Calculated properties

r²SCAN gives Na2SnBrI3 (space group I4mm) a formation energy of -1.1 eV per atom.

evGW0@r²SCAN predicts that aluminum orthoniobate (space group P21212) (+1% biaxial strain in the (100) plane, other dimensions held) has a calculated smallest direct gap of 4.448 eV.

HSE06 gives Mg2KAlTe4 (space group I-42m) a calculated smallest direct gap of 2.563 eV.

PBEsol predicts that V3Fe2Pt (space group P3m1) has a calculated band gap of 0.0 eV.

rev-vdW-DF2 predicts that Mn2Cl2BrI (space group Cm) (spins up-up-down) has a calculated band gap of 1.0 eV.

SCAN gives cubic potassium chlorostannate (space group Fm-3m) an electron effective mass of 0.48 electron masses.

r²SCAN predicts that V2CSb (space group P63/mmc) (on the lattice of Ti2CSb) has a mean distance to the nearest neighbour of 2.316 Å and a mean distance from the V site to its 3 nearest neighbours of 2.083 Å.

PBEsol+DMFT gives NbW3S3Se5 (space group P3m1) a largest lasting moment of a d shell in the paramagnet of 0.223 μB, a largest instantaneous moment of a d shell of 1.692 μB and a mass enhancement of the quasiparticles of 1.111.

r²SCAN+rVV10 predicts that K2ZrTiO6 (space group Cm) (-0.8% uniaxial strain along [100]) (remark: doubtful) has a hole mass (harmonic mean over directions) of 4.693 m_e.

PET-OMat-S (machine-learned potential) predicts that CsK2TlCl4 (space group P2/m) (remark: without LO-TO splitting) has a highest zone-center phonon of 147 cm⁻¹.

LDA predicts that VPbO2 (space group R-3m) has a density of states within about 0.2 eV of the Fermi level of 0.970 states/eV per atom, a mean Fermi velocity of 2.166 10⁵ m/s, a spin polarisation near the Fermi level of 90.02 % and a largest spin moment on one atom of 1.643 μB.

TM gives InSH (space group P-6m2) a volume of 14 Å³ per atom.

HSE06+D3 gives MgAl2SnO6 (space group P-3m1) (at 6 GPa) a change in volume of -7.200 %.

PBEsol gives Nb2Co4Si3 (space group P-3m1) a formation energy of -0.3 eV per atom.

HSE06 predicts that Cu3AsS3Se (space group Amm2) (remark: doubtful: it includes the strain energy of another functional's geometry) has an energy relative to the Cm order of 2.494 meV/atom.

r²SCAN gives SrCaNI (space group P-6m2) a volume of 25 Å³ per atom.